Calculated properties

r2SCAN+rVV10 predicts that a surface Hf atom (bonded to 6 O, and to Cl of the adsorbate; 1.1 Å below the adsorbate-free surface's top heavy atom) beside the adsorbed product of the step O-H* + AlCl3 → O-AlCl2* + HCl on hydroxylated monoclinic HfO2(001), with 7.6 bridging OH per nm² (coverage 0.95 per nm²) (remark: the product may have lower forms) has a min. Hf-O bond distance of 1.99 Å, a length of the longest hafnium–oxygen bond of 2.32 Å and a Hf–Cl bond length to the adsorbate of 2.69 Å.